Computed values

In the lab, bulk PbS (rocksalt, Fm-3m) shows a smallest direct gap of 0.41 eV (300 K, direct). Calculations on the PbS (010) surface (space group P21/m) (4.0 Å thick film) with EV93 yield a calculated lowest direct bandgap of 1.786 eV.